DFT results

## Ag2NiZn5 (space group I4/mmm, tetragonal), neutral Zn vacancy (V_{Zn}) (12-fold site), 32-site supercell
PBEsol results
density of states within about 0.4 eV of the Fermi level: 0.274 states/eV per atom

## Al3NbTi2 (space group Cmmm, orthorhombic), (100) surface plane, 9.9 Å thick layer
HSE06 results
density of states within about 0.2 eV of the Fermi level: 0.496 states/eV per atom